Calculated properties

At the MS2 level, Heusler ScPd$_{2}$In shows a volume of 17.2 Å³ per atom.
At the DFT-LDA level, ScY2GaN4 (R-3m) shows a hole mass (harmonic mean over directions) of 0.573 m_e.
According to DFT (PBE), Na$_{4}$HCl$_{3}$ (Pm-3m, #221) has a mean electronic relative permittivity of 2.606, a long-wavelength refractive index (mean over directions) of 1.614 and a birefringence (extraordinary less ordinary index) of 0.000.
At the DFT-LDA level, NbTaMo2 (Cmmm) (remark: doubtful) shows a mean Fermi velocity of 6.296 10⁵ m/s.